DFT results

Task: estimate the transition-state theory on r2SCAN+rVV10 result for the reaction O-H* + Si3H8 → O-SiH(SiH3)2* + H2 on methylated a-SiO2 representing SiOCH, with surface densities of 2.8 nm⁻² for Si-CH3 and 1.4 nm⁻² for OH (1.45 nm² cell, gas at 10 Pa) (remark: this method missed its lab check on sticking probabilities; one patch of a glass that a learned potential made; the slab may have a lower form).
Answer: log10 of the net rate per site in s⁻¹ at 150 °C, for this reaction in the absence of competing ones -13.3, log10 of the net rate per site in s⁻¹ at 250 °C, for this reaction in the absence of competing ones -10.9, log10 of the net rate per site in s⁻¹ at 350 °C, for this reaction in the absence of competing ones -9.2 and log10 of the net rate per site in s⁻¹ at 450 °C, for this reaction in the absence of competing ones -8.0

Q: What does transition-state theory on optB88-vdW//r2SCAN+rVV10 give for the reaction [C5H7O2]* + Ru(dmbd)(CO)3 → [C5H7O2]Ru(dmbd)(CO)2* + CO (Ru(dmbd)(CO)3 = tricarbonyl(2,3-dimethylbutadiene)ruthenium) at a full inhibitor layer of acetylacetone (enol) (bound by Hacac → C5H7O2* + ½ H2; 3.4 per nm²), less one molecule per cell, on bare TiN(100) (1.78 nm² cell, gas at 10 Pa) (remark: not checked against measurements; from a constrained structure, not a true saddle; its electronic state is in doubt; the final products' energy is unknown; with estimated vibrations)?
A: The log10 of the net rate per site in s⁻¹ at 150 °C, for this reaction in the absence of competing ones is -29.4, the log10 of the net rate per site in s⁻¹ at 250 °C, for this reaction in the absence of competing ones is -24.5 and the log10 of the net rate per site in s⁻¹ at 350 °C, for this reaction in the absence of competing ones is -21.1.

Q: What does transition-state theory on HSE06-D3(BJ)//r2SCAN+rVV10 give for the reaction [C2F3O2]* + HfCl4 → Cl* + [C2F3O2]HfCl3 at a full inhibitor layer of CF3COOH (bound by CF3COOH + NH2* → C2O2F3* + NH3; 3.4 per nm²) on amorphous Si3N4 with 4.3 NH2 and 4.3 NH per nm² (1.16 nm² cell, gas at 10 Pa) (remark: not checked against measurements; its edge-sharing tetrahedra may be unusually reactive; one patch of a glass that a learned potential made; the slab has a lower form; with estimated vibrations)?
A: The log10 of the net rate per site in s⁻¹ at 150 °C, for this reaction in the absence of competing ones is -13.9, the log10 of the net rate per site in s⁻¹ at 250 °C, for this reaction in the absence of competing ones is -11.6 and the log10 of the net rate per site in s⁻¹ at 350 °C, for this reaction in the absence of competing ones is -10.0.

Q: What does transition-state theory on r2SCAN+rVV10 give for the reaction [C11H19O2]* + HfCp(NMe2)3 → NMe2* + [C11H19O2]Hf(C5H5)(NMe2)2* (HfCp(NMe2)3 = (cyclopentadienyl)tris(dimethylamido)hafnium) at a full inhibitor layer of 2,2,6,6-tetramethyl-3,5-heptanedione (enol) (bound by Hthd + OH* → C11H19O2* + H2O; 1.7 per nm²) on a-HfO2 (6.7 OH/nm²) (1.19 nm² cell, gas at 10 Pa) (remark: not checked against measurements; from a constrained structure, not a true saddle; one patch of a glass that a learned potential made; the final products' energy is unknown; with estimated vibrations)?
A: The log10 of the net rate per site in s⁻¹ at 150 °C, for this reaction in the absence of competing ones is -52.5, the log10 of the net rate per site in s⁻¹ at 250 °C, for this reaction in the absence of competing ones is -43.9 and the log10 of the net rate per site in s⁻¹ at 350 °C, for this reaction in the absence of competing ones is -38.0.